DFT results

We ran TASK on r²SCAN geometries on AlN (P63mc) with Ge on 1.39% of the Al sites (6.7×10²⁰ cm⁻³) (periodic array of neutral dopants, at the undoped r2SCAN lattice, no spin-orbit coupling) (remark: not checked against measurements) and found that its theoretical centroid of the majority-spin Ge s-derived in-gap level, measured from the valence band maximum is 4.25 eV, its theoretical bottom of the majority-spin Ge s level in the gap above the valence band edge is 4.18 eV, its theoretical top of the majority-spin Ge s impurity band in the band gap, measured from the valence band maximum is 4.28 eV, its occupation of the majority-spin Ge s level in the band gap is 100 % and its on-site Ge contribution to the majority-channel Ge s state in the forbidden gap is 36 %.